DFT results

crystal, symmetry, theory, result
Sc6As3P2Se, No. 12, r2SCAN, absorptive part of the interband relative permittivity at 3 eV 11; absorptive part of the interband relative permittivity at 5 eV 8.8
Li3WRh4, I4/mmm, r2SCAN, absorptive part of the interband relative permittivity at 3 eV 19; absorptive part of the interband relative permittivity at 5 eV 7.8
BaRh2Bi2, No. 11, r²SCAN+rVV10, absorptive part of the interband relative permittivity at 0.5 eV 61; absorptive part of the interband relative permittivity at 0.75 eV 47; absorptive part of the interband relative permittivity at 1 eV 33; absorptive part of the interband relative permittivity at 1.25 eV 26; absorptive part of the interband relative permittivity at 1.5 eV 19; absorptive part of the interband relative permittivity at 2 eV 12
V5WMo4, No. 123, r2SCAN, absorptive part of the interband relative permittivity at 0.5 eV 55; absorptive part of the interband relative permittivity at 0.75 eV 34; absorptive part of the interband relative permittivity at 1 eV 29; absorptive part of the interband relative permittivity at 1.25 eV 27; absorptive part of the interband relative permittivity at 1.5 eV 28; absorptive part of the interband relative permittivity at 2 eV 27
LaTaN2, No. 62, r2SCAN, absorptive part of the interband relative permittivity at 0.5 eV 55; absorptive part of the interband relative permittivity at 0.75 eV 36; absorptive part of the interband relative permittivity at 1 eV 23; absorptive part of the interband relative permittivity at 1.25 eV 19; absorptive part of the interband relative permittivity at 1.5 eV 17; absorptive part of the interband relative permittivity at 2 eV 10
Ta2PtTe6, No. 12, r²SCAN+rVV10, absorptive part of the interband relative permittivity at 3 eV 8.8; absorptive part of the interband relative permittivity at 5 eV 9.6
PuMo2Si2C, P4/mmm, r2SCAN, absorptive part of the interband relative permittivity at 3 eV 15; absorptive part of the interband relative permittivity at 5 eV 8.8
Zn2InGa3, C2/m, r2SCAN, absorptive part of the interband relative permittivity at 0.5 eV 123; absorptive part of the interband relative permittivity at 0.75 eV 89; absorptive part of the interband relative permittivity at 1 eV 77; absorptive part of the interband relative permittivity at 1.25 eV 65; absorptive part of the interband relative permittivity at 1.5 eV 54; absorptive part of the interband relative permittivity at 2 eV 35
NbNi2TeSe2, No. 11, r²SCAN+rVV10, absorptive part of the interband relative permittivity at 3 eV 11; absorptive part of the interband relative permittivity at 5 eV 5.6
SrMgAu11, No. 12, r2SCAN, absorptive part of the interband relative permittivity at 3 eV 7.4; absorptive part of the interband relative permittivity at 5 eV 4.9
ScTi2N2, No. 71, r2SCAN, absorptive part of the interband relative permittivity at 3 eV 13; absorptive part of the interband relative permittivity at 5 eV 5.9
CaCu2Al3, P6/mmm, r2SCAN, absorptive part of the interband relative permittivity at 0.5 eV 39; absorptive part of the interband relative permittivity at 0.75 eV 14; absorptive part of the interband relative permittivity at 1 eV 17; absorptive part of the interband relative permittivity at 1.25 eV 30; absorptive part of the interband relative permittivity at 1.5 eV 31; absorptive part of the interband relative permittivity at 2 eV 26
YZr2Ni9, No. 123, r2SCAN, absorptive part of the interband relative permittivity at 3 eV 26; absorptive part of the interband relative permittivity at 5 eV 6.9
CuAu6In2, No. 136, r2SCAN, absorptive part of the interband relative permittivity at 0.5 eV 102; absorptive part of the interband relative permittivity at 0.75 eV 91; absorptive part of the interband relative permittivity at 1 eV 30; absorptive part of the interband relative permittivity at 1.25 eV 16; absorptive part of the interband relative permittivity at 1.5 eV 17; absorptive part of the interband relative permittivity at 2 eV 12
ZrTiPd2Cu2In2, P-4m2, r2SCAN, absorptive part of the interband relative permittivity at 0.5 eV 18; absorptive part of the interband relative permittivity at 0.75 eV 28; absorptive part of the interband relative permittivity at 1 eV 38; absorptive part of the interband relative permittivity at 1.25 eV 32; absorptive part of the interband relative permittivity at 1.5 eV 21; absorptive part of the interband relative permittivity at 2 eV 13
CoNiZn2, Cmmm, r2SCAN, absorptive part of the interband relative permittivity at 3 eV 11; absorptive part of the interband relative permittivity at 5 eV 8.3